Simulation summary

Ga2 Li1 Na1 Se4 (space group C222$_1$) | GGA-PBEsol | mean atomic volume 25.5 Å3/atom